We ran optB88-vdW//rev-vdW-DF2 on HCHO* dissociation to CH2* + O* on C6H6/Mo(110) with 1.7 C6H6 species/nm² (periodic surface cell of 1.75 square nanometres) (remark: the same calculation in rev-vdW-DF2 missed its lab check on clean surfaces' barriers; the clean surface's cell may differ in width) and found that its transition-state energy relative to that on the clean surface, both referenced to the gas phase is 0.03 eV.